Computed values

wurtzite ZnO, zinc-vacancy-assisted migration of zinc-site cadmium, path: the lowest for long-range travel, charge -2 by HSE (remark: a rival form or path lies close; not checked against measurements) => migration volume (positive if pressure raises the barrier) 0.6 Å³, slope of the migration barrier with tensile biaxial strain in the (001) plane -5 meV/%, slope of the migration barrier with tensile strain under uniaxial stress along [100] (minimum over orientations) -11 meV/%, slope of the migration barrier with tensile strain under uniaxial stress along [100] (maximum over orientations) 4 meV/%
anatase TiO2 supercell of 16 formula units with 1 Ti replaced by Lu and 1 H added interstitially, most stable configuration found, fully relaxed, Pm symmetry, ideal anatase axes, a ≤ b by r²SCAN+rVV10 (remark: this method missed its lab check) => soft-mode frequency along a 109 cm-1, soft-mode frequency along b 245 cm-1, soft-mode frequency along c 314 cm-1, soft-mode share of the ionic permittivity along a 0.11, soft-mode share of the ionic permittivity along b 0.52, soft-mode share of the ionic permittivity along c 0.12
shorted thin-film capacitor of wurtzite-structured ZnO(0001) with N-terminated TiN(111) as top and bottom electrodes, 8-cation-layer monodomain film, rock-salt TiN electrodes strained to match it by r²SCAN+rVV10 (remark: not checked against measurements; an electrode reconstructed; an interface reacted) => out-of-plane electric field in the film (negative if it opposes the polarization) -1.7 MV/cm
C2H5 adsorbed on Mo(110) precovered with 8.9 Cl per nm², 1.12 nm² cell by optB88-vdW//rev-vdW-DF2 (remark: the same calculation in rev-vdW-DF2 missed its lab check on clean surfaces) => formation energy (against CH4(g) and H2(g)) 2.15 eV, change in adsorption energy from the clean surface (positive if weaker) 1.66 eV
elementary step CH2C(O)CHC(CH2)O* + O* → CH2C(O)CHC(CH)O* + OH* on Pt(111) by rev-vdW-DF2 (remark: this method missed its lab check) => activation barrier from the separately adsorbed reactants 1.61 eV
bimolecular surface reaction of Al(CH3)3F and WOF3 adsorbates to Al(CH3)2F and WO(CH3)F3 adsorbates on the (110) face of tungsten by RPBE//rev-vdW-DF2 (remark: a pose with a barely broken bond is lower; a lower path, on which other bonds change too, may exist; further bonds break past the saddle) => activation barrier from the separately adsorbed reactants 1.68 eV
orthorhombic Cu3Al in Pmmn, No. 59, freestanding [010]-oriented nanowire, 0.77 nm in diameter,, 20-atom periodic unit of composition Al5Cu15, a shorter than b by r²SCAN (remark: not checked against measurements) => excess energy over the bulk crystal (0 K) 0.709 eV/atom, excess energy per nominal surface area (0 K) 1.82 J/m²
gas-phase dissociative ionization e⁻ + SbH(tBu)2 → Sb(tBu)2 + H⁺ + 2 e⁻ by PBE0-D3(BJ)//ωB97X-D3(BJ) (remark: not checked against measurements) => thermochemical threshold energy at 0 K 16.38 eV
amorphous In-Ga-Zn-O (In:Ga:Zn = 3:2:1), In atom (bonded to 5 O; 3.47 Å from the defect) at interstitial H (charge +1; as a hydroxyl; nearest metals Ga at 2.2 Å, Ga at 2.4 Å, Zn at 2.5 Å, In at 3.0 Å and In at 3.0 Å) by HSE06 on r²SCAN geometries (remark: such values missed their lab check, which had only other elements; a learned potential made the glass; the sign means little, as η is near 1) => quadrupole coupling C_Q of ¹¹⁵In 200 MHz
amorphous InGaZnO4, O atom (neighbours Ga at 1.87 Å (which has 4 O), Zn at 1.95 Å (4 O), Zn at 2.24 Å (5 O), In at 2.26 Å (6 O); 2.58 Å from the defect) at an O vacancy (charge +2; the missing O was bonded to 1 In, 1 Ga and 2 Zn; nearest metals Zn at 2.2 Å, Zn at 2.4 Å, Ga at 2.5 Å, In at 2.6 Å and Ga at 3.5 Å) by r²SCAN (remark: not checked against measurements; a learned potential made the glass; without the cell's charged background, about 0.2 eV higher per unit of positive charge; with the core hole its sign may differ) => initial-state O 1s binding-energy shift (relative to its element's mean in the defect-free film) 0.54 eV, initial-state O 1s binding-energy shift (relative to the same atom without the defect) 0.40 eV
F-43m InSb containing 2.3×10²⁰ cm⁻³ of Se_Sb defects (1.56% of Sb sites), neutral dopants in a periodic supercell, lattice constants fixed at the undoped r2SCAN+rVV10 values, without SOC by TASK on r²SCAN geometries (remark: the same calculation in HSE06 missed its lab check; the Fermi level is uncertain; the sampled k-points may miss some valleys) => Fermi level above the valence band edge 1.285 eV, rise of the absorption edge 0.945 eV
rock-salt PbSe, molybdenum interstitial defect (Mo_i) by HSE (remark: a lower state may be missing; a charge may not be stable; this method missed its lab check on levels) => zero phonon line (hole capture at charge +2) 0.44 eV, relaxation energy (hole capture at charge +2) 0.28 eV, mean phonon energy (hole capture at charge +2) 11 meV, lower bound on the Huang Rhys factor (hole capture at charge +2) 25.1, classical barrier to nonradiative capture (hole capture at charge +2) 0.02 eV
gas-phase dissociative ionization e⁻ + Nb(SiMe3)Cl4 → Nb(SiMe3)Cl3⁺ + Cl + 2 e⁻ by B2GP-PLYP-D3(BJ)//ωB97X-D3(BJ) (remark: not checked against measurements; a ground state's spin is unsure) => thermochemical threshold energy at 0 K 10.50 eV
bilayer of H-WSTe (S-W-Te from the bottom) sliding from AbA BcB to AbA CaC stacking, stacking notation starts at the bottom, capitals mark anions by LDA (remark: not checked against measurements) => lattice constant (fixed at the lone layer's) 3.300 Å
amorphous HfO2 surface with 6.7 nm⁻² OH, modified by OH→Br replacement at 0.8 nm⁻², recoil ejection of Br from the surface, momentum imparted along the outward normal to the topmost atom, Br, held to the surface by 1 Br-Hf bond, 1.19 nm² surface cell at 0 K by r²SCAN molecular dynamics (remark: not checked against measurements; a learned potential made the glass) => outward kinetic energy left to the Br once it has escaped (estimated after a recoil of 6.127 eV) 0.42 eV, outward kinetic energy left to the Br once it has escaped (estimated after a recoil of 7.672 eV) 1.95 eV
amorphous In-Ga-Zn-O (In:Ga:Zn = 1:2:1), O atom (neighbours Ga at 1.87 Å (which has 4 O), Zn at 1.92 Å (4 O), Zn at 1.97 Å (4 O), Zn at 2.06 Å (4 O)), quenched, defect-free, sample ID 7, 1 eV broadening applied, energy calibrant: measured ZnO peak by r²SCAN with half a core hole (remark: not checked against measurements; a learned potential made the glass) => peak cross-section of the O K-edge absorption (1st of 2 peaks) 1.38 Mb, peak cross-section of the O K-edge absorption (2nd of 2 peaks) 1.34 Mb
gaseous Si(NMe2)2(OH), name: bis(dimethylamido)(hydroxo)silicon by binary-encounter-Bethe (BEB) theory on G0W0 levels//ωB97X-D3(BJ) (remark: not checked against measurements) => total electron-impact ionization cross section at 50 eV 21.4 Å², total electron-impact ionization cross section at 70 eV 22.6 Å², total electron-impact ionization cross section at 100 eV 22.0 Å², total electron-impact ionization cross section at 200 eV 17.5 Å², total electron-impact ionization cross section at 500 eV 10.2 Å², total electron-impact ionization cross section at 1000 eV 6.19 Å²
tungstenite (WS2) in P6_3/mmc, No. 194, tantalum–chlorine complex (TaW–ClS), 2H polytype, at the measured lattice, charge 0, atom: Ta with 5 S at 2.42 to 2.43 Å and 1 Cl at 2.50 Å, part of the defect by r²SCAN => Bader charge of Ta (ground state) 1.71 e
initially bare Ge(100), with buckled dimers (p(2×2)), after adsorbing 1.6 I per nm², 1.28 nm² cell by RPBE//r²SCAN+rVV10 (remark: r2SCAN+rVV10 missed its lab check on level shifts) => shift of the vacuum level from the unmodified surface (against the potential deep in the slab) 0.39 eV
gaseous La(NH2)(OEt)2, name: amidodiethoxolanthanum by binary-encounter-Bethe (BEB) theory on Hartree-Fock orbitals with an ωB97M-V threshold (remark: not checked against measurements) => peak total electron-impact ionization cross section 22.0 Å², electron energy at the peak of the ionization cross section 79 eV
amorphous La2Si2O7, reaction La-O + NH3 → La-NH2 + H-O of one molecule with one La-O bond, at one 2.16 Å bond picked for a low transition state and for a low product, with the attacked La bonded to 6 O, and the leaving O to 3 La at angles of 127° and 138° to the bond by r²SCAN+rVV10 (remark: barely checked against measurements; a learned potential made the glass; probably about 0.2 eV too low, to judge by coupled cluster on molecules; the search is unsure in glasses with a metal; the attacked bond doesn't fully break) => transition-state energy (relative to the free gas and the empty glass) -0.10 eV, activation barrier (from the molecule's lowest state beside the bond) 1.05 eV
rhombohedral Bi2Se3 in R-3m, Cr on Bi's site by r²SCAN+rVV10 => distance from the Cr atom to its nearest neighbour, Se (charge 0) 2.57 Å, displacement of the Cr atom from the lattice site (charge 0) 0.31 Å
the gas-phase protolysis MoO2Cl2 + HBr → MoO2BrCl + HCl by CCSD(T)//ωB97X-D3(BJ) (remark: the same calculation in ωB97M-V missed its lab check on transition metals' reaction enthalpies) => reaction enthalpy at 298 K -7.5 kJ/mol
interstitial Ta solute atom in hydrogenated amorphous silicon carbonitride SiCN:H (39% H), total cell charge +2, mean over cells of the lowest-energy site by r²SCAN (remark: the glass is a bond-switching model) => Bader charge of Ta 2.07 e, net spin moment 1 μB